Computed values

Calculations on BaSrIn2O6 (No. 225) with HSE06 (remark: doubtful: the cell and its end members may not have kept one structure) yield an energy of mixing from BaInO3 and SrInO3 in the Pm-3m structure of 3.555 meV/atom.